Calculated properties

| Compound | Case | Functional | Remark | Result |
|---|---|---|---|---|
| thermal ALD of CoAl on Al/Co-terminated CoAl(110) from Co(iPr-amd)2, then AlCl3, then H2 | doses: 10 Pa for 2 s then 100 Pa for 10 s then 100 Pa for 10 s, with 5 s purges, iPr-amd: N,N'-diisopropylacetamidinate | a mean-field microkinetic model on optB88-vdW//rev-vdW-DF2 (worse than guessing on published processes) | this model missed its lab check; the precursor already loosens a ligand as it lands; the model has no sink for the precursor's carbon, so any that stays limits growth; self-limited growth, off the film's composition, with solid AlN favoured; not yet steady | net Al GPC at 300 °C 0.00 atoms/nm²; net Co GPC at 300 °C 0.28 atoms/nm² |
| thermal ALD of NiAl on Al-terminated NiAl(100) from Ni(Me-amd)2, then Al(CH3)3 | doses: 10 Pa for 2 s then 100 Pa for 10 s, with 5 s purges, Me-amd: N,N'-dimethylacetamidinate | a mean-field microkinetic model on optB88-vdW//rev-vdW-DF2 (worse than guessing on published processes) | this model missed its lab check; growth from the precursor alone may be false; the precursor already loosens a ligand as it lands; the model has no sink for the precursor's carbon, so any that stays limits growth; no growth of NiAl, with solid C favoured; that may be false, as this functional puts deposition too far uphill; not yet steady | net Al GPC at 100 °C 0.0092 atoms/nm²; net Ni GPC at 100 °C 0.041 atoms/nm²; net Al GPC at 300 °C 0.030 atoms/nm²; net Ni GPC at 300 °C 0.00 atoms/nm² |
| thermal ALD of IrAl on Al/Ir-terminated IrAl(110) from Ir(Me-amd)(CO)2, then Al(CH3)2Cl, then H2 | doses: 10 Pa for 2 s then 100 Pa for 10 s then 100 Pa for 10 s, with 5 s purges, Me-amd: N,N'-dimethylacetamidinate | a mean-field microkinetic model on rev-vdW-DF2 (worse than guessing on published processes) | this model missed its lab check; growth from the precursor alone may be false; the precursor already loosens a ligand as it lands; the model has no sink for the precursor's carbon, so any that stays limits growth; no growth of IrAl, with solid Al2O3 favoured; that may be false, as this functional puts deposition too far uphill; not yet steady | net Al GPC at 100 °C 0.15 atoms/nm² |
| thermal ALD of Ni2Al3 on Al-terminated Ni2Al3(10-11) from NiCp(NO), then Al(C2H5)3 | doses: 10 Pa for 2 s then 100 Pa for 10 s, with 5 s purges | a mean-field microkinetic model on r2SCAN+rVV10//rev-vdW-DF2 (worse than guessing on published processes) | this model missed its lab check; growth from the precursor alone may be false; the model has no sink for the precursor's carbon, so any that stays limits growth; no growth of Ni2Al3, with solid AlN favoured; that may be false, as this functional puts deposition too far uphill; the co-reactant alone keeps depositing its own metal | net Al GPC at 200 °C 0.00 atoms/nm²; net Ni GPC at 200 °C 0.00 atoms/nm² |
| thermal ALD of RhAl on Al/Rh-terminated RhAl(110) from [RhCl(PF3)2]2, then AlH3(N(CH3)3) | doses: 10 Pa for 2 s then 100 Pa for 10 s, with 5 s purges | a mean-field microkinetic model on rev-vdW-DF2 (worse than guessing on published processes) | this model missed its lab check; growth from the precursor alone may be false; unlimited, CVD-like growth from an endless supply of gas, off the film's composition, with solid Rh2P favoured; the amount may depend on the film's assumed reach; the co-reactant alone keeps depositing its own metal | net Al GPC at 300 °C 1.4e+06 atoms/nm²; net Rh GPC at 300 °C 46 atoms/nm² |
| thermal ALD of CuAl2 on Al/Cu-terminated θ-CuAl2(101) from Cu(P(CH3)3)(acac), then Al(CH3)3 | doses: 10 Pa for 2 s then 100 Pa for 10 s, with 5 s purges, acac: acetylacetonate | a mean-field microkinetic model on r2SCAN+rVV10//rev-vdW-DF2 (worse than guessing on published processes) | this model missed its lab check; growth from the precursor alone may be false; the precursor already loosens a ligand as it lands; the model has no sink for the precursor's carbon, so any that stays limits growth; saturation is unsure, as dense layers rebuild the surface; no growth of CuAl2, with solid C favoured; that may be false, as this functional puts deposition too far uphill; the co-reactant alone keeps depositing its own metal | net Al GPC at 200 °C 0.00 atoms/nm²; net Cu GPC at 200 °C 0.00 atoms/nm² |
| thermal ALD growth of RuAl on the aluminum-terminated (100) surface of RuAl by alternating exposures to RuCl4 (first) and Al(CH3CH(CH2)CH3)3 (second) | doses: 10 Pa for 2 s then 100 Pa for 10 s, with 5 s purges | a mean-field microkinetic model on optB88-vdW//rev-vdW-DF2 (worse than guessing on published processes) | this model missed its lab check; growth from the precursor alone may be false; unlimited, CVD-like growth from an endless supply of gas, off the film's composition; the amount may depend on the film's assumed reach; the co-reactant alone keeps depositing its own metal | net Al GPC at 400 °C 7.2e+06 atoms/nm²; net Ru GPC at 400 °C 16 atoms/nm² |
| thermal ALD of ZrAl3 on Al-terminated D023-ZrAl3(110) from ZrI4, then AlH3(N(CH3)3) | doses: 10 Pa for 2 s then 100 Pa for 10 s, with 5 s purges | a mean-field microkinetic model on rev-vdW-DF2 (worse than guessing on published processes) | this model missed its lab check; some by-products' volatility is assumed; the cycles deposit an excess of the co-reactant's metal; the co-reactant alone keeps depositing its own metal | net Al GPC at 100 °C 6700 atoms/nm²; net Zr GPC at 100 °C 0.031 atoms/nm² |